Simulation summary

formula	symmetry	system	functional	remark	result
Bi2Ti2V2O11	P1, No. 1	-	PBE+U	-	volume 12.5 Å³/atom
Al2TeSe	R3m, No. 160	-	HSE06@PBE	-	computed smallest direct gap 1.952 eV
WS3 (tungsten trisulfide)	Pm-3m, No. 221	under an applied pressure of 4 GPa	PET-OMat-S (machine-learned potential)	-	enthalpy relative to the P6/mmm structure -1.80 meV/atom
Na2MgZnAs2	P-4m2, No. 115	(001) plane strained biaxially by +2%	DFT-LDA	-	volume 20.8 Å³/atom
GeSi2O6	C2	-	DFT-LDA	doubtful	hole mass (harmonic mean over directions) 3.147 m_e
Cu2PbNP	P4/mmm, No. 123	-	DFT (PBE)	-	volume 16.4 Å³/atom
zinkosite (zinc sulfate)	-	-	HSE06@PBE	-	computed smallest direct gap 5.934 eV
Sn2CGe	Cm	-	PET-MAD-S 1.6 (machine-learned potential)	-	volume 21.7 Å³/atom
Li5GeP3	C2/c	-	DFT-LDA	-	density of states within about 0.4 eV of the Fermi level 0.214 states/eV per atom
Ga3AlAs3Sb	Pmm2, No. 25	-	GFN1-xTB (tight binding)	without LO-TO splitting	highest zone-center phonon frequency 320 cm-1
Cu2FeSSe2	P3m1	+1% uniaxial strain along [11-20]	DFT (PBEsol)	-	mean transverse strain -0.373 %
Na2Al2SiGe	P4mm, No. 99	-	revPBE	doubtful: it includes the strain energy of another functional's geometry	formation energy -0.15 eV/atom
γ-germanium nitride	Fd-3m, No. 227	-	PET-OMat-S+D3(BJ) (machine-learned potential)	-	volume 10.0 Å³/atom
SnZnO2	Pm, No. 6	under an applied pressure of 12 GPa	PBE+D3(BJ)	-	volume 12.9 Å³/atom
Ta2O5	I4/mmm	at 4 GPa	DFT (PBEsol)	-	change in volume -2.562 %
NaSrSn2O6	Cmmm, No. 65	constrained to the NaSrNb2O6 lattice	DFT (PBE)	doubtful	density of states within about 0.2 eV of the Fermi level 0.596 states/eV per atom